a single Ti adatom on bare ZrN(100) was studied in RPBE (remark: the same calculation in r2SCAN+rVV10 missed its lab check on barriers; the program warned about an electronic state), where its lowest hopping diffusion barrier equals 0.971 eV.